crystal  space group  system  theory  remark  result
Ca2Pb2AsP  P4mm  -  DFT (PBEsol)  -  elastic Debye temperature 210.7 K
tetragonal Y2RuZnB  P4/mmm, tetragonal  -  MACE-MPA-0 (machine-learned potential)  -  bulk modulus 78 GPa
tetragonal dichromium carbide  I4/mcm, tetragonal  -  DFT-LDA  doubtful: it includes the strain energy of another functional's geometry  formation energy -0.02 eV per atom
Hf4ZrTiN2  Cmmm  1 + 1 superlattice  DFT (r2SCAN)  -  formation energy -0.97 eV per atom